Computed values

| formula | symmetry | case | method | remark | result |
|---|---|---|---|---|---|
| amorphous indium zinc oxide with an atomic In:Zn ratio of 1:2 | - | O atom (neighbours Zn at 1.94 Å (which has 4 O), Zn at 1.97 Å (3 O), Zn at 2.07 Å (4 O), Zn at 2.17 Å (5 O); 2.73 Å from the defect) at an O vacancy (charge +2; the missing O was bonded to 1 In and 3 Zn; nearest metals Zn at 2.0 Å, Zn at 2.2 Å, In at 2.4 Å, Zn at 2.7 Å and Zn at 3.3 Å) | LAK on r2SCAN geometries | such values missed their lab check; a learned potential made the glass; includes a lasting rearrangement of the glass; the sign means little, as η is near 1 | ¹⁷O NMR quadrupolar coupling parameter C_Q -2.47 MHz; quadrupole asymmetry parameter η 0.84 |
| Ge(100)-(2×1), with one H on each dimer atom | - | etch step (*Ge)2GeF2 + HCl(g) → (*Ge)GeClF2 + *GeH (HCl breaking the Ge-Ge back bond; once the site has reacted with 1 HF), 1.28 nm² cell | r2SCAN+rVV10 | - | ZPE correction to the activation energy from the adsorbed state -0.11 eV; zero-point energy difference, transition state minus isolated reactants -0.06 eV; zero-point vibrational energy (ZPVE) correction to the pre-reaction adsorption energy 0.05 eV; zero-point term in the energy of reaction, referenced to the separated reactants 0.04 eV |
| diamond (carbon) | - | cobalt on a lattice site, charge-state-specific ground-state geometry | HSE06 | - | acceptor level (0/1−) above E$_v$ 3.30 eV; dε(0/-1)/dP, referenced to the VBM 6 meV/GPa; ∂(E$_{CBM}$ − ε(0/-1))/∂P 0 meV/GPa |
| gas-phase reaction WOF4(PH3) → WOF4 + PH3 | - | - | CCSD(T)//PBE0-D3(BJ) | - | bond dissociation enthalpy at 298 K 45.3 kJ/mol |
| amorphous Si$_3$N$_4$ with 4.3×10¹⁴ cm⁻² NH$_2$ and 4.3×10¹⁴ cm⁻² NH | - | reaction N-H* + Ru(EtCp)(dmpd) → N-Ru(dmpd)* + EtCpH (Ru(EtCp)(dmpd) = (2,4-dimethylpentadienyl)(ethylcyclopentadienyl)ruthenium) at a full inhibitor layer of acetylacetone (enol) (bound by Hacac + NH2* → C5H7O2* + NH3; 3.4 per nm²), less one molecule per cell,, 1.16 nm² surface unit cell | rev-vdW-DF2//r2SCAN+rVV10 | not checked against measurements; its edge-sharing tetrahedra may be unusually reactive; one patch of a glass that a learned potential made; the slab has a lower form | reaction energy between isolated reactants and isolated products 2.37 eV |
| Si(110), each top Si atom capped by one H, after adsorption of 1.6 HCl nm⁻² | - | surface unit cell of 1.25 nm² | HSE06//r2SCAN+rVV10 | a rebuilt layer, which a real surface needn't reach; r2SCAN+rVV10 missed its lab check on level shifts | vacuum level shift relative to the unmodified surface, referenced to the electrostatic potential deep in the slab 0.36 eV |
| BPSG oxide with atomic ratios B/Si = 3/14 and P/Si = 2/14 (simulation cell Si$_{28}$B$_6$P$_4$O$_{75}$) | - | one Ne atom, at one cell's bottleneck, in a ring of 5 Si, 3 B, 1 P and 9 O atoms, centred 1.92 Å from the nearest atom of the undisturbed glass, closest contact Ne to B 2.30 Å | PBE0-D3(BJ) on r2SCAN+rVV10 geometries | not checked against measurements; the glass is a bond-switching model; the top is approximate, as no saddle converged | energy barrier for permeation from the gas phase to the highest saddle point on the most favourable path through the glass 0.71 eV; migration barrier from the lowest-energy site to the highest saddle point on the most favorable path through the glass 0.81 eV |
| homogeneous gas reaction MoOCl$_3$ + CH$_3$OH → Mo(CH$_3$O)(OH)Cl$_3$ (addition route) | - | - | ωB97X-D3(BJ) | - | q(Mo) (Hirshfeld, product) 0.79 e |
| gaseous Ru(C4H6) | - | name: (butadiene)ruthenium | ωB97M-V//ωB97X-D3(BJ) | - | ΔE$_{elec}$(triplet − singlet) 0.44 eV |
| α-cristobalite SiO$_2$(101) slab bearing 4.9 single silanols (≡Si-OH) per square nanometer of surface | - | band of the O-H stretch of OH bonded to Hf (one mode per cell) at the reacting site after the step Hf-O-H* + HfCl4 → Hf-O-HfCl3* + HCl (earlier: HfCl4 binds at O-H and loses Cl as HCl, then H2O replaces the grafted group's Cl with OH, releasing HCl (three times)), 1.6 nm² supercell | rev-vdW-DF2 | the product may have lower forms | average length of the stretching bonds 0.969 Å |
| SiH$_2$F$_2$(ads) → SiHF$_2$(ads) + H(ads) on the Ir(211) surface | - | - | harmonic transition-state theory on r2SCAN+rVV10//rev-vdW-DF2 | the same calculation in rev-vdW-DF2 missed its lab check on barriers; it probably has a faster way to split; the saddle is mainly another motion than the bond's breaking | log10 k$_{fwd}$ (s⁻¹) at 200 °C 11.7; log10 k$_{fwd}$ (s⁻¹) at 300 °C 11.8; log10 k$_{fwd}$ (s⁻¹) at 400 °C 11.9; log10 of the backward rate constant in site⁻¹ s⁻¹ at 300 °C and unit coverages -6.1; log10 of the reactive sticking probability at 300 °C -0.2 |
| a-In-Ga-Zn-O (In:Ga:Zn = 1:4:1) containing an H_i defect | - | simulation cell of 174 atoms, sample ID 8 | HISS + transition-state theory with r2SCAN prefactors | a learned potential made the glass; the activation energy is too high, to judge by measurements | activation energy for defect diffusion (charge +1, 100–400 °C) 1.59 eV; common logarithm of the pre-exponential diffusion constant D₀ in cm² s⁻¹, charge state +1, 100 to 400 °C -0.5 |
| Al(C$_2$H$_5$)$_2$ + TaI$_5$ → Al(C$_2$H$_5$)$_2$I + TaI$_4$ reaction with all species adsorbed on Al-terminated Al$_3$Ta(110) | - | - | harmonic transition-state theory on RPBE//rev-vdW-DF2 | further bonds break past the saddle | log10 of the backward rate constant in site⁻¹ s⁻¹ at 300 °C and unit coverages -1.6 |
| *CHC → *C2 + *H on the Al/Rh-terminated RhAl(110) facet | - | - | RPBE//rev-vdW-DF2 | not checked against measurements | reaction energy at infinite separation of the adsorbed species 0.25 eV |
| AlSb | F-43m | P on Al's site | r2SCAN+rVV10 | - | unpaired electron count at charge +2 0.0; unpaired electron count at charge +1 1; unpaired electron count at charge 0 0.0; unpaired electron count at charge -1 1; on-site magnetic moment of P in the +1 charge state, integrated over the PAW sphere 0.10 μB; on-site magnetic moment of P in the -1 charge state, integrated over the PAW sphere 0.21 μB |
| gas-phase dissociative ionization e⁻ + Ru(allyl)(CO)2 → Ru(CO)2⁺ + allyl + 2 e⁻ | - | - | PBE0-D3(BJ)//ωB97X-D3(BJ) | not checked against measurements | thermochemical reaction threshold ΔE(0 K) 10.58 eV |